At the LDA on rescaled PBEsol geometries level, the step along [-12-10] (that of faces tilted towards (0001)) on the (10-11) surface of Ru (P63/mmc) (unreconstructed, terrace ending in a close pair of planes, one layer high, from the vicinal (10-12) surface with terraces 6.0 Å wide, second lowest-energy edge termination in PBEsol, whose least coordinated atom is Ru with 7 neighbours) (remark: the same calculation in r2SCAN+rVV10 missed its lab check; depends on the convention for the terraces' area, here their perpendicular projection) shows a formation energy per step-edge period of 499 meV and a formation energy per unit length of step edge of 186.4 meV/Å.

According to LDA on rescaled PBEsol geometries, the step along [010] on the Al-ended (100) surface of cubic NiAl (Pm-3m) ((401) vicinal, 11.4 Å terraces, step height 1 layer, no reconstruction, 2nd-lowest-energy edge termination (PBEsol, midpoint μ), min. CN = 6 at Al, Al excess 0.5 atoms/period vs bulk + terraces) (remark: the same calculation in r2SCAN+rVV10 missed its lab check; may include a rearrangement that the flat terrace's cell can't make) has a step formation energy per period at chemical potentials midway between the elemental limits of 552 meV, a step line energy at the midpoint of the chemical potential range bounded by the pure elements of 194.5 meV/Å, an E_step per period (Ni-rich, μ_Ni = μ of pure Ni) of 907 meV and an E_step per period (Al-rich, μ_Al = μ of pure Al) of 197 meV.

At the r2SCAN+rVV10 on rescaled PBEsol geometries level, the B step (close-packed, with a triangular microfacet) on the (111) surface of CoSi2 (fluorite structure, unreconstructed, full Si-Co-Si trilayer termination, stoichiometric single-layer step on vicinal (110), terrace width 4.3 Å, most stable edge in PBEsol at midpoint chemical potentials, lowest-coordinated edge atom 6-fold Co) (remark: this method missed its lab check) shows a formation energy per step-edge period of 748 meV and a formation energy per unit length of step edge of 199.4 meV/Å.

According to RPBE on rescaled PBEsol geometries, the A step (close-packed, with a square microfacet) on the (111) surface of NiSi2 (fluorite phase, stoichiometric step one trilayer high, modelled on the unreconstructed (112) vicinal surface with 8.8 Å wide terraces capped by a full Si–Ni–Si trilayer, edge termination favoured by PBEsol at midpoint chemical potentials, minimum coordination 5 at Si) (remark: the same calculation in r2SCAN+rVV10 missed its lab check) has a formation energy per step-edge period of 625 meV and a formation energy per unit length of step edge of 161.5 meV/Å.